When a free-standing (11-20) film of 14 cation layers cut from wurtzite (P63mc) ZnO (bare) is calculated with r2SCAN+rVV10 (remark: this method missed its lab check), the bulk-referenced out-of-plane strain between cation planes 7 and 8 (labeled from the surface, two-face average) is -0.3 %.

When a free-standing (011) film of 8 cation layers cut from polar orthorhombic (Pca21) HfO2 (polar axis c, with 1 × (O replaced by N on the positive face and O replaced by F on the negative face) per 37 Å² cell) is calculated with r2SCAN+rVV10 (remark: not checked against measurements), the bulk-referenced out-of-plane strain between cation planes 7 and 8 (labeled from the face with positive bound polarization charge) is -9.7 %.